With r2SCAN, we obtain for Ni₂Sb₃ (R-3c, No. 167) a D(EF) of 0.48 per eV per atom.

With r2SCAN, we obtain for AcNiGa₂ (Cmmm, No. 65) a D(EF) of 0.68 per eV per atom.

With r2SCAN, we obtain for LaZnAsN (R3m) a D(EF) of 0.80 per eV per atom.

With r2SCAN, we obtain for AuGeTe (Pca2₁, No. 29) a D(EF) of 0.48 per eV per atom.

With r2SCAN, we obtain for SrLaRhO₄ (I4mm, No. 107) a D(EF) of 0.044 per eV per atom.

With r2SCAN+U+rVV10, we obtain for KCu2PdBr8 (P-1) a D(EF) of 0.32 per eV per atom.

Calculations on CaNiRhGa2 (I-4m2) with r2SCAN yield a D(EF) of 0.40 per eV per atom.

With r2SCAN, we obtain for CoNb₄S₈ (P6₃/mmc, No. 194) a D(EF) of 0.32 per eV per atom.

Calculations on EuCo2(AsO4)2 (R-3) with r2SCAN+U yield a D(EF) of 0.12 per eV per atom.

Calculations on ZrAl2Si (I-4m2) with r2SCAN yield a D(EF) of 0.21 per eV per atom.

With r2SCAN+rVV10, we obtain for CuInTe2 (Pmn21) a D(EF) of 0.007 per eV per atom.

Calculations on MoPt₄Cu (C2/m, No. 12) with r2SCAN yield a D(EF) of 0.67 per eV per atom.

Calculations on Na6InSn2 (R-3m) with r2SCAN yield a D(EF) of 0.34 per eV per atom.

With r2SCAN, we obtain for Sc₃AuAl₃Si₂ (P-62m, No. 189) a D(EF) of 0.55 per eV per atom.

Calculations on Y₆BiAs₃S₂ (C2/m, No. 12) with r2SCAN yield a D(EF) of 0.28 per eV per atom.

With r2SCAN, we obtain for FeNiRh₂Pt (P2₁/m, No. 11) a D(EF) of 0.70 per eV per atom.